Simulation summary

compound & system & method & remark & result \\
\hline
the reaction NiCp(NO)* → Ni(cyclo[CCHCHCHCH])(NO)* + H* on Si-terminated NiSi2(111) precovered with 5.2 I per nm² & 1.15 nm² cell & RPBE//rev-vdW-DF2 & an adsorbed state may be short-lived; the reactant is unbound in this method, so this means little & E$_{TS}$ − E$_{IS}$, with the adsorbed reactant as initial state 1.21 eV \\
dissociation of adsorbed CH$_3$OH to adsorbed CH$_2$OH and H on Mo(321) with 1.8 preadsorbed acetylacetonate ligands per nm² & 1.67 nm² cell, acac: acetylacetonate & optB88-vdW//rev-vdW-DF2 & the same calculation in rev-vdW-DF2 missed its lab check on clean surfaces' barriers; the layer has a lower arrangement that the search missed & E$_{TS}$ − E$_{IS}$, with the adsorbed reactant as initial state 0.79 eV; reverse activation energy relative to the separately adsorbed products 1.22 eV \\
decomposition of adsorbed CHCHCO to adsorbed C$_2$H$_2$ and adsorbed CO on the Ir(100) surface & - & RPBE//rev-vdW-DF2 & - & E$_{TS}$ − E$_{IS}$, with the adsorbed reactant as initial state 0.05 eV \\
reaction Rh(hfac)(CO)2* → Rh(CF3C(O)CC(CF3)O)(CO)2* + H* on Rh(211) precovered with 1.1 hfac per nm² & 1.78 nm² cell, hfac: hexafluoroacetylacetonate & r2SCAN+rVV10//rev-vdW-DF2 & the same calculation in rev-vdW-DF2 missed its lab check on clean surfaces' barriers; a lower path, on which other bonds change too, may exist; the slab's lower magnetic state isn't used & E$_{TS}$ − E$_{IS}$, with the adsorbed reactant as initial state 1.85 eV; apparent activation barrier, referenced to the gas-phase reactant -2.49 eV \\
decomposition of surface-bound NHN to surface-bound N$_2$ and hydrogen adatom on Pt(111) & - & optB88-vdW//rev-vdW-DF2 & the same calculation in rev-vdW-DF2 missed its lab check; the saddle is mainly another motion than the bond's breaking & E$_{TS}$ − E$_{IS}$, with the adsorbed reactant as initial state 0.72 eV \\
reaction Al(acac)Cl* → Al(acac)* + Cl* on Al-terminated NiAl(100) & acac: acetylacetonate & rev-vdW-DF2 & this method missed its lab check; an earlier saddle may be higher & E$_{TS}$ − E$_{IS}$, with the adsorbed reactant as initial state 0.58 eV \\
step CHCHCHCHCHCCHCH* → CHCHCCHCH* + CHCHCH* on the (001) surface of η2-CuAl (b < c < a) with Al/Cu termination & - & r2SCAN+rVV10//rev-vdW-DF2 & the same calculation in rev-vdW-DF2 missed its lab check; the surface itself rearranges & E$_{TS}$ − E$_{IS}$, with the adsorbed reactant as initial state 1.07 eV \\
CH$_3$OH* → CH$_3$O* + H* on Ru(0001) at a MeCp precoverage of 1.9 nm⁻² & 1.59 nm² cell & rev-vdW-DF2 & this method missed its lab check on clean surfaces' barriers & E$_{TS}$ − E$_{IS}$, with the adsorbed reactant as initial state 0.58 eV; reverse activation energy relative to the separately adsorbed products 1.41 eV \\